Simulation summary

1. Pb4SSeTe2 (Pm, #6): PBE (remark: doubtful: it includes the strain energy of another functional's geometry) formation energy -0.41 eV/atom
2. KAgPdBr4 (Pmmm): LDA formation energy -0.94 eV/atom
3. IrAg6Co5 (P3m1, #156): BLYP (remark: doubtful: it includes the strain energy of another functional's geometry) formation energy 0.34 eV/atom
4. TaWN2 (P-6): LAK (remark: doubtful: it includes the strain energy of another functional's geometry) formation energy -0.52 eV/atom
5. AlTi4N3 MAX phase: PET-OMat-S (machine-learned potential) formation energy -1.50 eV/atom
6. CuLiAsCl (Pmmn, #59): r²SCAN+SOC (remark: doubtful: it includes the strain energy of another functional's geometry) formation energy -0.81 eV/atom
7. SrTiNi2Bi2 (R3m): PET-OMat-S (machine-learned potential) formation energy -0.34 eV/atom
8. K5PS4Cl2 (Amm2, #38): r²SCAN formation energy -1.48 eV/atom
9. Ge3Sn (P3m1, #156): MACE-MPA-0 (machine-learned potential) formation energy 0.04 eV/atom
10. Si2P2O (Cmc2_1, #36): PBE formation energy -0.80 eV/atom
11. AlFeHf (Amm2, #38): PBE formation energy -0.42 eV/atom
12. MnHgTe2 (Pmmm, #47): PBE (remark: doubtful: it includes the strain energy of another functional's geometry) formation energy 0.02 eV/atom
13. TiZrSi2 (Cmmm, #65): MACE-MPA-0 (machine-learned potential) formation energy -0.54 eV/atom
14. Zr3Si5C8 (P-4, #81): MS2 formation energy -0.01 eV/atom
15. Ta2Mo2S7Se (P3m1, #156): PBE (remark: doubtful: it includes the strain energy of another functional's geometry) formation energy -0.94 eV/atom
16. AlGa5P3Sb3 (R3, #146): PET-OMat-S (machine-learned potential) formation energy -0.20 eV/atom